Computed values

Formula  System  Method  Remark  Initial-state O 1s core-level binding energy shift relative to the O average in the defect-free film [eV]  Initial-state O 1s core-level binding energy shift relative to the same atom in the defect-free structure [eV]
amorphous InGaZnO4  O atom (bonded to 1 Ga and 2 Zn; 3.93 Å from the defect) at interstitial H (charge -1; as H on metal; nearest metals Zn at 1.7 Å, Zn at 1.7 Å, Ga at 2.8 Å, Zn at 3.4 Å and Ga at 3.5 Å)  DFT (r2SCAN)  not checked against measurements; a learned potential made the glass; usually not the lowest form at this charge; includes a lasting rearrangement of the glass; without the cell's charged background, about 0.2 eV higher per unit of positive charge; with the core hole its sign may differ  -0.71  -0.02